Computed values

## zircon-type lutetium vanadate, substitutional titanium impurity at the lutetium site, site fraction 1/6
r2SCAN meta-GGA results
computed widest gap in the density of states around E_F: 2.452 eV
computed gap between the highest occupied and lowest unoccupied levels: 0.668 eV
measured: undoped LuVO4 (I41/amd): band gap = 3.8 eV (single crystal)

## Ga₃Sr₃Si₂SbO₁₄ [P321, trigonal]
HSE06 hybrid DFT results
computed widest gap in the density of states around E_F: 5.516 eV
computed gap between the highest occupied and lowest unoccupied levels: 5.516 eV

## SbS₂ [C2/m, monoclinic], substitutional bismuth impurity at the antimony site (site 2 of 2), site fraction 1/12
DD-r2SCANH results
computed widest gap in the density of states around E_F: 1.681 eV
computed gap between the highest occupied and lowest unoccupied levels: 1.681 eV

## Na₂SrThTe₄ (sodium strontium thorium telluride) [P2/m, monoclinic]
HSE06 hybrid DFT results
computed widest gap in the density of states around E_F: 1.928 eV
computed gap between the highest occupied and lowest unoccupied levels: 1.928 eV